Simulation summary

| compound | symmetry | case | functional | remark | result |
|---|---|---|---|---|---|
| zinc-blende indium phosphide | - | silicon replacing indium neighboring a vacant phosphorus site, charge 0, Cs symmetry, local vibrational mode: the highest of 6 | r2SCAN meta-GGA | - | harmonic wavenumber ν̃ 376 1/cm; ω_harm (64-site cell, 1 k-point) 372 1/cm; harmonic LVM frequency ω with ³⁰Si instead of ²⁸Si as the defect Si atom 371 1/cm |
| Si(100)-(2×1), with one NH2 and one H on each dimer, and every NH2 on the same side of the row | - | band of the rock of CH3 bonded to Si (the 3rd highest in wavenumber of 3 such; one mode per cell) at the reacting site after the step N-H* + SiMe3(NMe2) → N-SiMe3* + HNMe2, 1.2 nm² cell | DFT (PBEsol) | the product may have lower forms | band position (harmonic approximation) 631 1/cm |
| InGaZnO4 (amorphous, surface OH: 6.9 nm⁻²) | - | band of the O-H stretch of OH bonded to Ga and In (one mode per cell) at the reacting site before the step O-H* + Si(OEt)4 → O-Si(OEt)3* + EtOH, 1.2 nm² cell | DFT (PBEsol) | such values missed their lab check in r2SCAN+rVV10; one small patch, and a learned potential made the glass | band position (harmonic approximation) 3670 1/cm |
| α-cristobalite SiO2(101) with 4.9 single silanols per nm² | - | band of the Si-O stretch of OH bonded to Si (mixed with the motion of the slab's own bonds; one mode per cell) at the reacting site before the step O-HfCl3* + H → O-HfCl2* + HCl (earlier: HfCl4 binds at O-H and loses Cl as HCl), 1.6 nm² cell | rev-vdW-DF2 | such values missed their lab check in r2SCAN+rVV10 | band position (harmonic approximation) 902 1/cm |
| adsorbate-free Ru(0001) | - | band of the bend of OH bonded to three Ru (mixed with the antisymmetric Ru-O stretch of OH bonded to three Ru; 2 modes per cell) at the reacting site after the step H2O → OH* + H* (H2O dissociates at a bond to H), 1.0 nm² cell | r2SCAN+rVV10 | such values missed their lab check in r2SCAN+rVV10; the product may have lower forms | intensity-weighted ⟨ν̃_harm⟩ 467 1/cm; harmonic wavenumber ν̃ of the deuterated analogue (D instead of H) 378 1/cm |
| β-Si3N4(0001) surface terminated with 6.0 NH2 and 6.0 NH per nm² | - | band of the antisymmetric N-H stretch of NH2 bonded to Hf (the lower in wavenumber of 2 such; one mode per cell) at the reacting site before the step N-HfCl(NH2)2* + NH3 → N-Hf(NH2)3* + HCl (earlier: HfCl4 binds at N-H and loses Cl as HCl, then NH3 replaces the grafted group's Cl with NH2, releasing HCl (twice)), 1.5 nm² cell | rev-vdW-DF2 | such values missed their lab check in r2SCAN+rVV10 | band position (harmonic approximation) 3398 1/cm |
| sapphire (alumina) | - | silicon replacing aluminum neighboring silicon replacing aluminum, charge -2, C3 symmetry, local vibrational mode: the 2nd highest of 2 | r2SCAN meta-GGA | its lab check passed, but had no case like this; may lie within the host's longitudinal optical band | harmonic wavenumber ν̃ 925 1/cm; harmonic LVM frequency ω with ³⁰Si instead of ²⁸Si as the defect Si atom 920 1/cm |
| 3C-silicon carbide | #216 | carbon-on-silicon antisite defect neighboring oxygen replacing carbon, 3C polytype, charge +1, C3v symmetry, local vibrational mode: the highest of 2, mostly of atoms other than the defect's C and O, in a phonon gap | r2SCAN meta-GGA | its lab check passed, but had no case like this | harmonic wavenumber ν̃ 717 1/cm; ω_harm (¹²C → ¹³C at the defect's C) 716 1/cm |